Simulation summary

RbY(SeO3)2 (Pnma) / hybrid DFT (HSE06) / calculated minimum direct band gap 5.77 eV / calculated band gap including spin-orbit coupling 5.74 eV
AgZn<sub>2</sub>InS<sub>4</sub> (I-42m, No. 121) / hybrid DFT (HSE06) / calculated minimum direct band gap 2.18 eV